Calculations on polar o-HfO2 co-doped on the cation sublattice with La (6.25%) and V (6.25%) (no applied stress, one SQS realization with cell contents Hf28La2V2O64) with PBEsol (remark: not checked against measurements; uncertain, as one strain is very soft) yield a K_VRH of 185 GPa and a Hill shear modulus, G_H of 84 GPa.
With r²SCAN+rVV10, we obtain for tetragonal (P42/nmc) Hf0.25Zr0.75O2 with Ga on 12.5% of the cation sites and compensating vacancies on 3.12% of the O sites (stress-free, one quasi-random Zr21Hf7Ga4O62 cell) (remark: not checked against measurements; the tetragonal cell is distorted, and is tetragonal only on average) a K_VRH of 205 GPa and a Hill shear modulus, G_H of 83 GPa.
With LDA, we obtain for polar o-Hf0.5Zr0.5O2 co-doped on the cation sublattice with Ca (6.25%) and Ta (12.5%) (no applied stress, one SQS realization with cell contents Hf13Zr13Ta4Ca2O64) (remark: not checked against measurements) a K_VRH of 220 GPa and a Hill shear modulus, G_H of 108 GPa.
With HSE06, we obtain for polar o-HfO2 co-doped on the cation sublattice with Sr (6.25%) and Nb (12.5%) (no applied stress, one SQS realization with cell contents Hf26Nb4Sr2O64) (remark: not checked against measurements) a K_VRH of 176 GPa and a Hill shear modulus, G_H of 96 GPa.